{"formula": "ordered ZnSe0.25S0.75", "sg": "I-42m, tetragonal", "xc": "a calculation of effective masses (r2SCAN on HSE06's structure, without spin-orbit coupling)", "distance from the electrons' edge to the other spin's [eV]": 0.00, "electrons' distance to the next band at their edge [eV]": 1.28, "holes' least distance to the next band, among the states near their edge [eV]": 0.00, "hole mass in the lightest direction [mₑ]": 0.77, "hole mass in the heaviest direction [mₑ]": 0.78, "distance from the holes' edge to the other spin's [eV]": 0.00}
{"formula": "TbFe6Ga6", "sg": "Immm", "case": "(010) surface", "xc": "r²SCAN", "remark": "on the TbGa4 side of (010), O next to Tb, H to Ga and Tb", "barrier to splitting adsorbed H2O in r2SCAN [eV]": 0.78, "energy of H2O's fragments side by side in r2SCAN [eV]": -1.05, "transition-state energy for splitting H2O in r2SCAN [eV]": -0.193}
{"formula": "NbAl2", "sg": "P63/mmc", "xc": "r²SCAN", "density [g/cm³]": 5.17, "cohesive energy [eV/atom]": 4.90, "states at Fermi level [per eV per atom]": 0.595}
{"formula": "La7Pd3", "sg": "P63mc", "case": "(10-10) surface", "xc": "r²SCAN", "work function [eV]": 2.6}
{"formula": "ErCu6Al6", "sg": "Immm", "xc": "r²SCAN", "energy of formation [eV/atom]": -0.4}
{"formula": "ordered Mg0.5Cd0.5Te0.5Se0.5", "sg": "R3m, rhombohedral", "xc": "r²SCAN", "shear modulus [GPa]": 15, "Young's modulus [GPa]": 41}
{"formula": "Ca7SbSi8Te8O48", "sg": "P1, triclinic", "xc": "r2SCANh", "remark": "the magnetic order is undecided", "largest atomic moment [μB]": 0.15, "magnetisation [T]": 0.01}
{"formula": "Rh3InSnSe2", "sg": "R-3m", "xc": "r2SCAN+rVV10", "energy above competing phases [meV/atom]": 2, "cohesive energy [eV/atom]": 4.64}
{"formula": "Ag2BeSnTe4", "sg": "I-42m", "xc": "r2SCANh", "volume [Å³/atom]": 30}
{"formula": "Hf5ZrN6", "sg": "C2/m", "xc": "GGA-PBEsol", "shear modulus [GPa]": 167, "Young's modulus [GPa]": 418}
{"formula": "Ba2OTe", "sg": "P4/nmm", "case": "gap: HSE06", "xc": "the Bethe-Salpeter equation (on r2SCAN's bands, from HSE06's gap)", "photon energy of the first bright exciton (counted from HSE06's gap) [eV]": 2.57}
{"formula": "Sc3AsTe2", "sg": "R-3m, rhombohedral", "xc": "r2SCAN+rVV10", "bulk modulus [GPa]": 78}
{"formula": "NaCuAu", "sg": "Imma", "xc": "r2SCAN+rVV10", "net moment [μB/atom]": 0.0}
{"formula": "Pd13Ga5 (11-2)", "sg": "C2/m, monoclinic", "xc": "RPBE", "remark": "on (11−2), with the saddle 0.17 eV below the gas", "barrier to splitting gaseous O2 in RPBE [eV]": 0.00}
{"formula": "Sr5LaO6", "sg": "C2/m", "case": "(131) surface", "xc": "r²SCAN", "work function [eV]": 3.0}
{"formula": "zinc-blende CdS", "sg": "F-43m", "case": "(110) surface", "xc": "r2SCAN+rVV10", "semilocal electron affinity [eV]": 4.78, "semilocal ionisation energy [eV]": 6.29, "experiment": "CdS (P63mc): electron affinity 4.5 eV; CdS (phase not stated): ionisation energy 6.7 eV (single crystal, (110) face, 1x1 surface)"}